DFT results

Task: estimate the DFT (r2SCAN) result for TiPdSi2 (space group Pmc21).
Answer: near-Fermi-level density of states (DOS, window half-width ≈ 0.4 eV) 0.426 states/eV per atom

Task: estimate the DFT (PBEsol) result for a neutral copper-site vacancy in KCu4Se3 (space group P4/mmm) (32-atom cell).
Answer: near-Fermi-level density of states (DOS, window half-width ≈ 0.4 eV) 0.523 states/eV per atom

Task: estimate the PBE+rVV10L result for In8N7As (space group Cm).
Answer: near-Fermi-level density of states (DOS, window half-width ≈ 0.4 eV) 0.058 states/eV per atom

Q: What does DFT (PBE) give for a neutral C vacancy in Zr2CN (space group P4/mmm) (32-atom cell)?
A: The near-Fermi-level density of states (DOS, window half-width ≈ 0.4 eV) is 0.261 states/eV per atom.